Crystal; Space group; Method; Compression modulus [GPa]
GaKSiS₄; #82; MACE-MPA-0 (machine-learned potential); 25
Cu₄LaCa; #44; PET-OMat-S (machine-learned potential); 58
MgAuZn; Imma; GGA-PBEsol; 102
ordered Sn₀.₃₇₅Ge₀.₂₅Si₀.₃₇₅; #156; GFN1-xTB (tight binding); 60